## amorphous SiO2 with 4.1 OH/nm², reaction [C7H5O2]* + HfCl4 → Cl* + [C7H5O2]HfCl3 at a full inhibitor layer of benzoic acid (bound by PhCOOH + OH* → C7H5O2* + H2O; 3.4 per nm²), 1.45 nm² cell, gas at 10 Pa
transition-state theory on rev-vdW-DF2//r2SCAN+rVV10 results
remark: not checked against measurements; an unconfirmed saddle; one patch of a glass that a learned potential made; the slab has a lower form; with estimated vibrations
base-10 logarithm of the per-site net rate in s⁻¹ at 150 °C, assuming no competing reactions: -6.2
base-10 logarithm of the per-site net rate in s⁻¹ at 250 °C, assuming no competing reactions: -5.2
base-10 logarithm of the per-site net rate in s⁻¹ at 350 °C, assuming no competing reactions: -4.5

## bare Cu(111) surface, reaction [C5H4N]* + Ru(PhEt)(Et-chd) → [C5H4N]Ru(PhEt)* + Et-chd (Ru(PhEt)(Et-chd) = (1-ethyl-1,4-cyclohexadiene)(ethylbenzene)ruthenium) at a full inhibitor layer of pyridine (bound by pyridine → C5H4N* + ½ H2; 4.7 per nm²), less one molecule per cell,, 1.48 nm² cell, gas at 10 Pa
transition-state theory on r2SCAN+rVV10 results
remark: not checked against measurements; from a constrained structure, not a true saddle; with estimated vibrations
base-10 logarithm of the per-site net rate in s⁻¹ at 150 °C, assuming no competing reactions: -21.9
base-10 logarithm of the per-site net rate in s⁻¹ at 250 °C, assuming no competing reactions: -17.6
base-10 logarithm of the per-site net rate in s⁻¹ at 350 °C, assuming no competing reactions: -14.7

## amorphous HfO2 with 6.7 OH per nm², reaction [C4H10O3Si]H* + Hf(NMe2)4 → [C4H10O3Si]Hf(NMe2)3* + HNMe2 (Hf(NMe2)4 = tetrakis(dimethylamido)hafnium) at a full inhibitor layer of butyltrihydroxysilane (bound by Si(nBu)(OH)3 + OH* → SiC4H11O3* + H2O; 4.2 per nm²), less one molecule per cell,, 1.19 nm² cell, gas at 10 Pa
transition-state theory on rev-vdW-DF2//r2SCAN+rVV10 results
remark: not checked against measurements; one patch of a glass that a learned potential made; the reference layer relaxed to a lower form; with estimated vibrations
base-10 logarithm of the per-site net rate in s⁻¹ at 150 °C, assuming no competing reactions: 2.5
base-10 logarithm of the per-site net rate in s⁻¹ at 250 °C, assuming no competing reactions: 1.1
base-10 logarithm of the per-site net rate in s⁻¹ at 350 °C, assuming no competing reactions: 0.1

## ZnO(0001) (wurtzite, hydroxylated, bridging OH 5.6/nm²), reaction Hf(NMe2)4 → Hf(NMe2)3* + NMe2* (Hf(NMe2)4 = tetrakis(dimethylamido)hafnium) at a full inhibitor layer of butanethiol (bound by BuSH + OH* → C4H9S* + H2O; 5.5 per nm²), 1.44 nm² cell, gas at 10 Pa
transition-state theory on optB88-vdW//r2SCAN+rVV10 results
remark: not checked against measurements; from a constrained structure, not a true saddle; the final products' energy is unknown; the polar slab has an unscreened field; with estimated vibrations
base-10 logarithm of the per-site net rate in s⁻¹ at 150 °C, assuming no competing reactions: -126.5
base-10 logarithm of the per-site net rate in s⁻¹ at 250 °C, assuming no competing reactions: -103.8
base-10 logarithm of the per-site net rate in s⁻¹ at 350 °C, assuming no competing reactions: -88.3

## bare Ru(0001) surface, reaction NiCp2 → Ni(C5H5)* + C5H5* (NiCp2 = bis(cyclopentadienyl)nickel) at a full inhibitor layer of aniline (bound by aniline → C6H6N* + ½ H2; 1.9 per nm²), less one molecule per cell,, 1.57 nm² cell, gas at 10 Pa
transition-state theory on rev-vdW-DF2//r2SCAN+rVV10 results
remark: not checked against measurements; a higher saddle may lie on the way; from a constrained structure, not a true saddle; with estimated vibrations
base-10 logarithm of the per-site net rate in s⁻¹ at 150 °C, assuming no competing reactions: 4.3
base-10 logarithm of the per-site net rate in s⁻¹ at 250 °C, assuming no competing reactions: 4.2
base-10 logarithm of the per-site net rate in s⁻¹ at 350 °C, assuming no competing reactions: 4.2

## clean TiN(100), reaction [C11H19O2]* + Ru(tmm)(CO)3 → [C11H19O2]Ru(tmm)(CO)2* + CO (Ru(tmm)(CO)3 = tricarbonyl(trimethylenemethane)ruthenium) at a full inhibitor layer of 2,2,6,6-tetramethyl-3,5-heptanedione (enol) (bound by Hthd → C11H19O2* + ½ H2; 1.7 per nm²), less one molecule per cell,, 1.78 nm² cell, gas at 10 Pa
transition-state theory on rev-vdW-DF2//r2SCAN+rVV10 results
remark: not checked against measurements; a lower path may exist; a structure isn't fully relaxed; from a constrained structure, not a true saddle; its electronic state is in doubt; the final products' energy is unknown; with estimated vibrations
base-10 logarithm of the per-site net rate in s⁻¹ at 150 °C, assuming no competing reactions: -36.9
base-10 logarithm of the per-site net rate in s⁻¹ at 250 °C, assuming no competing reactions: -30.4
base-10 logarithm of the per-site net rate in s⁻¹ at 350 °C, assuming no competing reactions: -25.9

## bare W(110) surface, reaction WOCl4 → WOCl3* + Cl* at a full inhibitor layer of aniline (bound by aniline → C6H6N* + ½ H2; 2.7 per nm²), 1.48 nm² cell, gas at 10 Pa
transition-state theory on r2SCAN+rVV10 results
remark: not checked against measurements; each molecule is taken to wait as the bound ion; from a constrained structure, not a true saddle; the adsorbed precursor is ionized, so this holds only at about one per cell; the product can fall back, so it assumes a further step that takes 1 s; with estimated vibrations
base-10 logarithm of the per-site net rate in s⁻¹ at 250 °C, assuming no competing reactions: 1.6
base-10 logarithm of the per-site net rate in s⁻¹ at 400 °C, assuming no competing reactions: 1.0
base-10 logarithm of the per-site net rate in s⁻¹ at 550 °C, assuming no competing reactions: -0.7

## amorphous MoO3 with 4.1 OH per nm² (a model of molybdenum's native oxide), carrying the product of O-H* + MoCl5 → O-MoCl4* + HCl (with that O pulled off the surface), reaction MoOCl4* + H2 → MoHCl4(OH)*, 1.46 nm² cell, gas at 10 Pa
transition-state theory on optB88-vdW//r2SCAN+rVV10 results
remark: not checked against measurements; from a constrained structure, not a true saddle; one patch of a glass that a learned potential made; the precursor's own reaction is doubtful; the product can fall back, so it assumes a further step that takes 1 s; with estimated vibrations
base-10 logarithm of the per-site net rate in s⁻¹ at 150 °C, assuming no competing reactions: -22.8
base-10 logarithm of the per-site net rate in s⁻¹ at 250 °C, assuming no competing reactions: -20.2
base-10 logarithm of the per-site net rate in s⁻¹ at 350 °C, assuming no competing reactions: -18.6
base-10 logarithm of the per-site net rate in s⁻¹ at 450 °C, assuming no competing reactions: -17.4